Simulation summary

a-InGaZnO4 obtained at a quenching rate of 270 K ps⁻¹, O atom (bonded to 2 In and 1 Ga at 1.84 to 2.16 Å), defect-free, melt-quenched sample 7 by r2SCAN with semicore states (remark: such values missed their lab check; a learned potential made the glass) → ¹⁷O quadrupolar coupling constant C_Q 5.58 MHz
amorphous SiO2 with 4.1 Si-CH3 per nm², etch step (*O)3Si(CH3) + HF(g) + HF(g) → (*O)2SiF(CH3) + *OH + HF(g) (HF breaking the Si-O back bond, with a second HF as the proton's relay), at the Si that starts bonded to O at 1.62, O at 1.64, O at 1.67 and C at 1.85 Å, whose 1.62 Å bond breaks, 1.45 nm² cell by rev-vdW-DF2//r2SCAN+rVV10 (remark: r2SCAN+rVV10 missed its lab check on barriers; may include the release of crowding strain; one patch of a glass that a learned potential made; one site of one small amorphous model) → ΔE‡ relative to the adsorbed reactants 0.72 eV, ΔE‡ measured from the separated reactants -0.16 eV, energy barrier for the back reaction from the adsorbed product complex 0.34 eV